At the HSE level, a (100)-oriented tetragonal Si3Ge2Sn surface [I-4m2] (film thickness: 8.0 Å, termination: H) shows a calculated energy band gap of 1.3 eV.

At the HSEsol level, K2MgH4 [I4/mmm] shows a calculated energy band gap of 4.3 eV.